DFT results

compound & functional & remark & lowest hopping diffusion barrier [eV] \\
\hline
single Cu adatom on a pseudomorphic monolayer Cu film on Co(0001) & RPBE & not checked against measurements; the added element's arrangement is assumed & 0.042 \\